First-principles data

Calculations on Na4Bi3 in Pmmm with vdW-DF3-opt2 yield a density of 6.06 g/cm³ and a N(E<sub>F</sub>) of 0.381 per eV per atom. Calculations on FeMg<sub>4</sub>S<sub>5</sub> in R-3m, no. 166 with r2SCAN meta-GGA yield a shear modulus of 55 GPa and a Young's modulus of 136 GPa.